Calculated properties

## KCuSe2 (space group Pnma)
r2SCAN with spin-orbit coupling results
momentum-space distance between the Weyl points closest to the Fermi energy, calculated with r2SCAN: 0.00 Å⁻¹